According to DFT-PBEsol, NiFe (Pm3̄m) has a ρ of 8.517 g/cm³, a nearest-neighbor distance averaged over all atoms of 2.439 Å, a unit cell dimension a of 2.816 Å and an avg. NN distance at the Ni site (8 neighbors) of 2.439 Å. In experiments on NiFe (tetrataenite, P4/mmm), the density is 8.28 g/cm³. At the r2SCAN+D3(BJ) level, SnZr₄S₁₀ (C2/m) shows a ρ of 3.898 g/cm³, a nearest-neighbor distance averaged over all atoms of 2.544 Å, a unit cell dimension a of 31.88 Å, a length of lattice vector b of 3.663 Å, a c of 5.867 Å and a conventional unit-cell parameter β of 90.53 °. At the DFT-PBEsol level, Au₇Si (Fm3̄m) shows a ρ of 17.10 g/cm³, a nearest-neighbor distance averaged over all atoms of 2.890 Å, a unit cell dimension a of 8.175 Å and an avg. NN distance at the Au site (12 neighbors) of 2.890 Å. According to DFT (r2SCAN), Cd3PbS2Te2 (R3m) has a ρ of 5.591 g/cm³, a nearest-neighbor distance averaged over all atoms of 2.710 Å, a unit cell dimension a of 4.359 Å, a c of 46.77 Å and an avg. NN distance at the Pb site (4 neighbors) of 3.053 Å. According to r2SCAN+D3(BJ), NbTaO (P4mm) has a ρ of 12.11 g/cm³, a nearest-neighbor distance averaged over all atoms of 2.276 Å, a unit cell dimension a of 3.145 Å, a c of 8.035 Å and an avg. NN distance at the O site (5 neighbors) of 2.276 Å. According to DFT-PBEsol, BiInCuAu₃ (P3m1) has a ρ of 13.53 g/cm³, a nearest-neighbor distance averaged over all atoms of 2.728 Å, a unit cell dimension a of 4.348 Å, a c of 7.334 Å and a mean first-shell distance at the Au site of 3.122 Å. According to r2SCAN+rVV10, Hg₄Sn₄Te₃Se₅ (Cmm2) has a ρ of 6.981 g/cm³, a nearest-neighbor distance averaged over all atoms of 2.777 Å, a unit cell dimension a of 8.836 Å, a length of lattice vector b of 9.109 Å, a c of 12.14 Å and an avg. NN distance at the Hg site (8 neighbors) of 3.002 Å. At the DFT-PBEsol level, PdPt₂Ni₂Ru (P4/mmm) shows a ρ of 15.02 g/cm³ and a nearest-neighbor distance averaged over all atoms of 2.616 Å. At the DFT (r2SCAN) level, Al₈Mo₃Ti (Pm) shows a ρ of 4.900 g/cm³, a nearest-neighbor distance averaged over all atoms of 2.672 Å, a unit cell dimension a of 6.866 Å, a length of lattice vector b of 2.801 Å, a c of 9.723 Å and a conventional unit-cell parameter β of 91.97 °. According to DFT-PBEsol, InPd₂Li (Fm3̄m) has a ρ of 9.128 g/cm³, a nearest-neighbor distance averaged over all atoms of 2.704 Å, a unit cell dimension a of 6.244 Å and an avg. NN distance at the Li site (8 neighbors) of 2.704 Å. According to DFT (r2SCAN), GaHgCdCuTe₄ (I4̄) has a ρ of 6.367 g/cm³, a nearest-neighbor distance averaged over all atoms of 2.666 Å, a unit cell dimension a of 6.256 Å, a c of 12.75 Å and an avg. NN distance at the Te site (4 neighbors) of 2.730 Å. According to hybrid DFT (HSE06), Ca₂LiNaBr₆ (R3) has a ρ of 3.268 g/cm³, a nearest-neighbor distance averaged over all atoms of 2.833 Å, a unit cell dimension a of 7.243 Å, a c of 19.78 Å and an avg. NN distance at the Br site (4 neighbors) of 2.906 Å. According to DFT (r2SCAN), LuCaSi₂ (Amm2) has a ρ of 5.237 g/cm³, a nearest-neighbor distance averaged over all atoms of 2.695 Å, a unit cell dimension a of 3.790 Å, a length of lattice vector b of 4.315 Å, a c of 10.52 Å and an avg. NN distance at the Ca site (7 neighbors) of 3.023 Å. At the DFT (r2SCAN) level, ordered Hf₀.₅Zr₀.₅Rh₂ (F4̄3m) shows a ρ of 11.60 g/cm³, a nearest-neighbor distance averaged over all atoms of 2.728 Å, a unit cell dimension a of 7.307 Å and an avg. NN distance at the Rh site (6 neighbors) of 2.583 Å. At the DFT (r2SCAN) level, BaSrMg5Cu5 (Pmmm) shows a ρ of 4.293 g/cm³, a nearest-neighbor distance averaged over all atoms of 2.789 Å, a unit cell dimension a of 4.304 Å, a length of lattice vector b of 6.039 Å, a c of 9.884 Å and a mean first-shell distance at the Cu site of 2.711 Å. According to HSE06+D3, SbGaCl₆ (C2) has a ρ of 3.052 g/cm³, a nearest-neighbor distance averaged over all atoms of 2.410 Å, a unit cell dimension a of 6.468 Å, a length of lattice vector b of 11.25 Å, a c of 6.412 Å and a conventional unit-cell parameter β of 109.5 °. According to hybrid DFT (HSE06), MnRbCsCl₄Br₂ (I4̄m2) has a ρ of 3.348 g/cm³, a nearest-neighbor distance averaged over all atoms of 2.637 Å, a unit cell dimension a of 7.454 Å, a c of 10.26 Å and an avg. NN distance at the Rb site (12 neighbors) of 3.706 Å. According to hybrid DFT (HSE06), WZnO₄ (I4₁/a) has a ρ of 7.503 g/cm³, a nearest-neighbor distance averaged over all atoms of 1.838 Å, a unit cell dimension a of 4.820 Å, a c of 11.94 Å and an avg. NN distance at the Zn site (8 neighbors) of 2.348 Å. Measurements on WZnO4 (P2/c) find a density of 7.87 g/cm³. According to DFT-PBEsol, SrTi2ZrO6 (P4/mmm) has a ρ of 5.402 g/cm³, a nearest-neighbor distance averaged over all atoms of 2.060 Å, a unit cell dimension a of 3.859 Å, a c of 7.649 Å and an avg. NN distance at the Ti site (6 neighbors) of 1.928 Å. According to DFT-PBEsol, Mn₇Ir (Fm3̄m) (+0.5% [001] uniaxial strain) has a ρ of 10.96 g/cm³, a nearest-neighbor distance averaged over all atoms of 2.485 Å, a shortest Ir–neighbor distance in the first coordination shell of 2.485 Å, a longest Ir–X distance (X = first-shell neighbor) of 2.494 Å and an average transverse strain of -0.175 %. At the r2SCAN+rVV10 level, TiW₂O₆ (P6̄m2) shows a ρ of 8.149 g/cm³, a nearest-neighbor distance averaged over all atoms of 2.017 Å, a unit cell dimension a of 2.825 Å, a c of 15.08 Å and an avg. NN distance at the O site (3 neighbors) of 2.017 Å. According to DFT (r2SCAN), GaAlPt₂NiTi (Amm2) has a ρ of 11.59 g/cm³ and a nearest-neighbor distance averaged over all atoms of 2.569 Å. At the DFT-PBEsol level, NiFe₃Co₄ (P4̄m2) shows a ρ of 8.938 g/cm³, a nearest-neighbor distance averaged over all atoms of 2.441 Å, a unit cell dimension a of 3.452 Å, a c of 7.200 Å and an avg. NN distance at the Co site (12 neighbors) of 2.477 Å. At the DFT (r2SCAN) level, CaRhF6 (R-3m) shows a ρ of 4.383 g/cm³, a nearest-neighbor distance averaged over all atoms of 1.992 Å, a unit cell dimension a of 7.003 Å, a c of 6.875 Å and an avg. NN distance at the Ca site (12 neighbors) of 2.623 Å.